Computed values

1. GdHf3Ti7PO24 (space group P1): HSE06 computed least direct gap 4.81 eV
2. SrO2 (space group C2/c): HSEsol computed least direct gap 5.48 eV, density 4.67 g/cm³, energy above competing phases -110 meV/atom [observed: SrO2 (tetragonal, I4/mmm): density = 4.71 g/cm³ (X-ray density)]
3. PtSeS (space group P3m1): HSE06 computed least direct gap 1.17 eV, computed band gap with spin-orbit coupling 0.59 eV
4. Al4AsP3 (space group Pmn21): HSE06 computed least direct gap 2.58 eV, computed band gap with spin-orbit coupling 2.48 eV
5. LiGaGe2N4 (space group I-4): HSE06 computed least direct gap 3.84 eV, computed band gap with spin-orbit coupling 3.83 eV, density 5.30 g/cm³, energy above competing phases 8 meV/atom
6. Hg2Zn2Se3S (space group C2): HSEsol computed least direct gap 1.05 eV, density 6.85 g/cm³, energy above competing phases 30 meV/atom
7. calcite-type GaBO3 (space group R-3c): HSE06 computed least direct gap 6.21 eV, computed band gap with spin-orbit coupling 6.20 eV
8. MgZnHfO4 (space group P4122): HSE06 computed least direct gap 5.33 eV